DFT results

TaAgInSn in Pmmm; PBEsol; formation energy: 0.20 eV/atom
orthorhombic Ga3P2Se in Immm; PBEsol; formation energy: -0.21 eV/atom
orthorhombic copper arsenide (Cu2As) in Immm; PBEsol; formation energy: 0.06 eV/atom
GaBiS3 in P21/m; PBEsol; formation energy: -0.47 eV/atom
tetragonal yttrium rhodium silicide (Y2RhSi2) in P4/mbm; r2SCAN; formation energy: -0.99 eV/atom
rhombohedral InO3Sb in R3m; AM05; formation energy: -1.35 eV/atom
tetragonal FIK in I4/mmm; r2SCAN; formation energy: -1.97 eV/atom
tetragonal Ti-Ta-Mn compound TiTa2Mn3 in P4/mmm; r2SCAN; formation energy: -0.13 eV/atom
ZrWSn2Se6S2 in C2/m; HSE06; formation energy: -0.59 eV/atom
monoclinic BrCs6H4I in C2/m; MACE-MPA-0 (machine-learned potential); formation energy: -0.71 eV/atom
orthorhombic Ta-Au compound TaAu in Pmmn; MACE-MPA-0 (machine-learned potential) (remark: doubtful: it relaxed to a cell whose proportions differ from the given one's by over 8%); formation energy: -0.08 eV/atom
triclinic La2S3Se2TeTl3Y in P1; PBEsol; formation energy: -1.39 eV/atom
NbMoCo2 in Cmmm; MACE-MPA-0 (machine-learned potential); formation energy: 0.00 eV/atom
orthorhombic Al3AsS3Sc in Immm; optB86b-vdW (remark: doubtful: it includes the strain energy of another functional's geometry); formation energy: -0.88 eV/atom
rhombohedral magnesium cadmium zinc sulfide (MgCdZnS3) in R3m; mBEEF (remark: doubtful: it includes the strain energy of another functional's geometry); formation energy: -1.07 eV/atom
orthorhombic Fr2Rb6SeTe3 in Fmm2; MS0; formation energy: -1.11 eV/atom
tetragonal Ga-Al-Bi compound GaAlBi2 in I-42d; r²SCAN+D4; formation energy: 0.01 eV/atom
tetragonal BaClLaO2 in P4mm; PBEsol; formation energy: -3.06 eV/atom
tetragonal cadmium mercury zinc telluride (CdHg2Zn2Te5) in I-4m2; r2SCAN; formation energy: -0.40 eV/atom
orthorhombic magnesium cadmium zinc telluride (Mg2CdZnTe4) in Pmm2; PET-OMAD-S (machine-learned potential); formation energy: -0.60 eV/atom
orthorhombic La-Au-Ga compound La2Au3Ga in Pmm2; r2SCAN; formation energy: -0.90 eV/atom
PtAu2Cu4 in I4/mmm; PBEsol; formation energy: 0.02 eV/atom
Ta2Zr2CN in P3m1; r²SCAN+SOC; formation energy: -0.93 eV/atom
cubic cadmium copper silicide (CdCuSi) in F-43m; LDA; formation energy: 0.24 eV/atom